Q: What does r²SCAN + SOC give for C6H10Ag2I2N2S2 in P-1?
A: The valence spin splitting is 0.00 meV, the valence spin splitting coefficient α is 0.00 eV Å, the conduction spin splitting is 0.00 meV and the conduction spin splitting coefficient α is 0.00 eV Å.

Q: What does r²SCAN + SOC give for WCaN3 in C2/m?
A: The valence spin splitting is 0.00 meV, the valence spin splitting coefficient α is 0.00 eV Å, the conduction spin splitting is 0.00 meV and the conduction spin splitting coefficient α is 0.00 eV Å.

Q: What does r²SCAN + SOC give for InYS2 in R3m?
A: The valence spin splitting is 0.00 meV, the conduction spin splitting is 0.00 meV and the conduction spin splitting coefficient α is 0.07 eV Å.

Task: estimate the r²SCAN + SOC result for InY2Rb3S6 in C2/m.
Answer: valence spin splitting 0.00 meV, valence spin splitting coefficient α 0.00 eV Å, conduction spin splitting 0.00 meV and conduction spin splitting coefficient α 0.00 eV Å

Task: estimate the r²SCAN + SOC result for C12H12N2O4 in Cc.
Answer: valence spin splitting 0.00 meV and conduction spin splitting 0.00 meV

Q: What does r²SCAN + SOC give for RbGe3P3 in Pmc21?
A: The valence spin splitting is 0.00 meV and the conduction spin splitting is 0.00 meV.

Task: estimate the r²SCAN + SOC result for Pb(OH)Br in Pnma.
Answer: valence spin splitting 0.00 meV, valence spin splitting coefficient α 0.00 eV Å, conduction spin splitting 0.00 meV and conduction spin splitting coefficient α 0.00 eV Å

Q: What does r²SCAN + SOC give for C3H6BiI2NS2 in C2/c?
A: The valence spin splitting is 0.00 meV, the valence spin splitting coefficient α is 0.00 eV Å, the conduction spin splitting is 0.00 meV and the conduction spin splitting coefficient α is 0.00 eV Å.